surface reaction SiH₃* → SiH₂* + H* over IrSi(011), Si-terminated, axes b < a < c, with a preadsorbed Si density of 15.3 per nm², lateral cell area: 1.57 nm² by harmonic transition-state theory on optB88-vdW//rev-vdW-DF2 (remark: the same calculation in rev-vdW-DF2 missed its lab check on clean surfaces' barriers; the layer is metastable) → log10 of the forward rate constant in s⁻¹ (200 °C) 4.1, log10 of the forward rate constant in s⁻¹ (300 °C) 5.6, log10 of the forward rate constant in s⁻¹ (400 °C) 6.6